Hf4ZrSe10 (C2/m), ultrathin sheet, 1 layer by r²SCAN+D3(BJ) => ionization potential 5.9 eV
Tl2ZrBr6 (C2/m), (110) surface plane, 11.9 Å film by LAK (remark: doubtful: the cells may differ in a second way, such as a distortion that only some of them made, so their differences needn't come from the stated change) => ionization potential 7.2 eV
Al2PSb (R3m), (11-20) surface, 6.2 Å film by HSEsol => ionization potential 5.5 eV
Li2ReBr6 (P-31m), sheet, 1 layer by r²SCAN (remark: not the ground state) => ionization potential 6.8 eV
Pb6Se5Te (C2/m), (010) surface plane, 19.6 Å film by r²SCAN => ionization potential 4.6 eV
ZrPtSSe3 (Cm), sheet, 1 layer by DFT-LDA (remark: doubtful) => ionization potential 5.5 eV
HgZn2Te3 (Imm2), (010) surface plane, 13.2 Å film by r²SCAN => ionization potential 5.2 eV
SnTeS4, neutral vacancy on the Te sublattice (VTe) in a sheet, 36-atom cell by DFT-LDA => ionization potential 6.3 eV
KO3Br (R3m), (11-20) surface, 5.9 Å film by DFT-LDA => ionization potential 6.8 eV
GdSeO3Cl (Pnma), (010) surface plane, 10.5 Å film by HISS => ionization potential 8.7 eV
GaAl3P2As2 (P3m1), (11-20) surface plane, 9.8 Å film by TASK => ionization potential 5.7 eV
InSb2Se (P-1), (010) surface, 13.9 Å film by GGA-PBEsol (remark: doubtful: the cells may differ in a second way, such as a distortion that only some of them made, so their differences needn't come from the stated change) => ionization potential 4.8 eV